Crystal & Symmetry & Theory & Result \\
\hline
Rb3H2(BH4) & Cmc21 & r²SCAN & field gradient Vzz (B) -0.075 ×10²¹ V/m²; field gradient's asymmetry (B) 0.33; quadrupole coupling size (B) 0.074 MHz; highest NQR line (B) 0.038 MHz \\
tetragonal Pt$_2$VTi & P4/mmm, No. 123 & r²SCAN & field gradient Vzz (Ti) -0.69 ×10²¹ V/m²; field gradient's asymmetry (Ti) 0.32; quadrupole coupling size (Ti) 4.11 MHz; highest NQR line (Ti) 0.872 MHz; field gradient Vzz (V) -1.97 ×10²¹ V/m²; field gradient's asymmetry (V) 0.02 \\
tetragonal Rh$_6$MoNb & P4/mmm, No. 123 & r²SCAN & field gradient Vzz (Nb) -0.68 ×10²¹ V/m²; field gradient's asymmetry (Nb) 0.00; quadrupole coupling size (Nb) 5.28 MHz; highest NQR line (Nb) 0.880 MHz; field gradient Vzz (Mo) 0.75 ×10²¹ V/m²; field gradient's asymmetry (Mo) 0.00 \\
NbNi2P2 & P-3m1 & r²SCAN & field gradient Vzz (Nb) -3.58 ×10²¹ V/m²; field gradient's asymmetry (Nb) 0.00; quadrupole coupling size (Nb) 27.7 MHz; highest NQR line (Nb) 4.61 MHz; field gradient Vzz (Ni) 1.62 ×10²¹ V/m²; field gradient's asymmetry (Ni) 0.00 \\
monoclinic ordered KBa$_{0.5}$Ca$_{0.5}$Cl$_3$ & P2$_1$/c, No. 14 & r2SCAN+rVV10 & field gradient Vzz (K) -1.22 ×10²¹ V/m²; field gradient's asymmetry (K) 0.84; quadrupole coupling size (K) 1.78 MHz; highest NQR line (K) 0.987 MHz; field gradient Vzz (Ba) -1.77 ×10²¹ V/m²; field gradient's asymmetry (Ba) 0.65 \\
rhombohedral Pt$_2$Pd$_6$NiCa$_3$ & R$\bar{3}$m, No. 166 & r²SCAN & field gradient Vzz (Pd) -7.07 ×10²¹ V/m²; field gradient's asymmetry (Pd) 0.54; quadrupole coupling size (Pd) 113 MHz; highest NQR line (Pd) 32.2 MHz \\
KGd(SO4)2·H2O & P21/c & r²SCAN & field gradient Vzz (K) -0.98 ×10²¹ V/m²; field gradient's asymmetry (K) 0.65; quadrupole coupling size (K) 1.42 MHz; highest NQR line (K) 0.759 MHz; field gradient Vzz (Gd) 5.48 ×10²¹ V/m²; field gradient's asymmetry (Gd) 0.77 \\
Na2SrI2Br2 & C2/m & r2SCAN+rVV10 & field gradient Vzz (Na) -0.29 ×10²¹ V/m²; field gradient's asymmetry (Na) 0.36; quadrupole coupling size (Na) 0.731 MHz; highest NQR line (Na) 0.373 MHz; field gradient Vzz (Sr) -3.07 ×10²¹ V/m²; field gradient's asymmetry (Sr) 0.43 \\